## Y₂Zn₆Mg in P-3m1
HSE results
remark: doubtful: it includes the strain energy of another functional's geometry
formation energy: -0.27 eV/atom

## Cd₃Sn₃S₂Se₄ in P-3m1
DFT-LDA results
remark: doubtful: it includes the strain energy of another functional's geometry
formation energy: -0.45 eV/atom

## Sc₂RuNi in P4/mmm
BEEF-vdW results
formation energy: -0.60 eV/atom

## Zr₃V₂Zn in P4/mmm
PET-OMAD-S (machine-learned potential) results
remark: not the ground state
formation energy: 0.03 eV/atom

## NbNi₆Ga in P4/mmm
GGA-PBEsol results
formation energy: -0.36 eV/atom

## PdIrGe in P4/nmm
GGA-PBEsol results
formation energy: -0.25 eV/atom

## TiTaAl₄ in Amm2
HSE results
formation energy: -0.39 eV/atom

## BaMgPt₂Al in I-4m2
PET-MAD-S 1.6 (machine-learned potential) results
formation energy: -0.95 eV/atom

## MgLaCu2Ge2 in P-3m1
HSE results
remark: doubtful: it includes the strain energy of another functional's geometry
formation energy: -0.54 eV/atom

## CaHfPt₂Al in I-4m2
DFT-LDA results
remark: doubtful: it includes the strain energy of another functional's geometry
formation energy: -0.92 eV/atom

## AgCuO2 in Pmna
DFT-LDA results
remark: doubtful: it includes the strain energy of another functional's geometry
formation energy: -0.55 eV/atom

## AlGaTe₅ in I-4
vdW-DF-C09 results
formation energy: -0.26 eV/atom

## Sc₆Ir₃CuAg₂ in Immm
r²SCAN results
formation energy: -0.73 eV/atom

## Rb₂NaCaF₆ in Fm-3m
PET-MAD-S 1.6 (machine-learned potential) results
formation energy: -3.03 eV/atom

## Hf₂TiO₆ in P-3m1
r²SCAN+D3(BJ) results
formation energy: -3.35 eV/atom

## HgGaAlTe₃Se in P1
GGA-PBEsol results
formation energy: -0.36 eV/atom